First-principles data

crystal & theory & remark & result \\
\hline
R-3m GeSb2Te4(0001) on Fd-3m La2Zr2O7(110) & r2SCAN+rVV10 with HSE06 band edges & - & valence offset (film less substrate) 1.95 eV \\
hexagonal ZnS (0001)A [4H polytype] deposited on trigonal La2O3 (0001) & r2SCAN+rVV10 with HSE06 band edges & - & valence offset (film less substrate) 1.24 eV; conduction offset (film less substrate) -0.59 eV \\
cubic ZnGa2O4 (110) deposited on cubic Ag3PO4 (110) & r2SCAN+rVV10 with HSE06 band edges & - & valence offset (film less substrate) -2.49 eV; conduction offset (film less substrate) 0.16 eV \\
F-43m GaP(110) on F-43m GaN(110) & r2SCAN+rVV10 with HSE06 band edges & - & valence offset (film less substrate) 1.29 eV; conduction offset (film less substrate) 0.50 eV \\
C2/c Ta2O5(100) on 4H SiC(11-20) & r2SCAN+rVV10 with HSE06 band edges & - & valence offset (film less substrate) -2.15 eV; conduction offset (film less substrate) -0.61 eV \\
P21/c SrNb2O6(101) on P63mc BeO(10-10) & r2SCAN+rVV10 with HSE06 band edges & - & valence offset (film less substrate) -0.26 eV; conduction offset (film less substrate) -5.34 eV \\
I-42d SiO2(110) on Pmc21 AlInN2(010) [wurtzite (10-10)] & r2SCAN+rVV10 with HSE06 band edges & - & valence offset (film less substrate) -2.71 eV; conduction offset (film less substrate) 2.60 eV \\
tetragonal CuGaS2 (101) deposited on tetragonal CuAlS2 (101), fit 3 & r2SCAN+rVV10 & this method missed its lab check & valence offset (film less substrate) 0.20 eV; conduction offset (film less substrate) -0.76 eV \\